Simulation summary

[HSE06 hybrid DFT] Ge, Al–Ga defect pair (Al_Ge–Ga_Ge) (remark: shallow levels aren't counted): highest stable charge state = 0 e
[HSE06 hybrid DFT] α-quartz GeO₂, F–P defect pair (F_O–P_Ge) (remark: shallow levels aren't counted): highest stable charge state = 2 e
[HSE06 hybrid DFT] C (space group Fd-3m), As on C's site next to P on C's site (remark: shallow levels aren't counted): highest stable charge state = 2 e
[HSE06 hybrid DFT] rhombohedral LaAlO3 (space group R-3c), Si on Al's site next to interstitial H (remark: Si_Al–H_i(+2) is lower with its parts further apart; shallow levels aren't counted): highest stable charge state = 2 e
[HSE06 hybrid DFT] alpha-quartz SiO2 (space group P3221), N on O's site next to a vacancy of O (remark: N_O–v_O(+2) is lower with its parts further apart; a lower state of N_O–v_O(+2) may be missing; N_O–v_O(+2) may not be converged; shallow levels aren't counted): highest stable charge state = 2 e
[HSE06 hybrid DFT] β-Ga₂O₃, Zr–vacancy defect pair (Zr_Ga–V_O) (remark: Zr_Ga–v_O(+3) is lower with its parts further apart; shallow levels aren't counted): highest stable charge state = 3 e
[HSE06 hybrid DFT] θ-Al2O3 (space group C2/m), Hf on Al's site next to a vacancy of O (remark: Hf_Al–v_O(+3) is lower with its parts further apart; shallow levels aren't counted): highest stable charge state = 3 e